Calculated properties

Calculations on the reaction MoO2Cl2 → MoO2Cl* + Cl* at a full inhibitor layer of aniline (bound by aniline + OH* → C6H6N* + H2O; 3.3 per nm²) on hydroxylated hexagonal La2O3(0001) (10.0 OH/nm²) (10 Pa gas pressure, 1.20 nm² cell) with transition-state theory on HSE06-D3(BJ)//r2SCAN+rVV10 (remark: not checked against measurements; from a constrained structure, not a true saddle; other bonds change too; the constraint may raise the top; the product can fall back, so it assumes a further step that takes 1 s; the slab has a lower form; the surface has many forms, and lower ones may exist; with estimated vibrations) yield a log10 of the net rate per site in s⁻¹, ignoring competing reactions (250 °C) of -0.3, a log10 of the net rate per site in s⁻¹, ignoring competing reactions (400 °C) of -3.3 and a log10 of the net rate per site in s⁻¹, ignoring competing reactions (550 °C) of -5.3.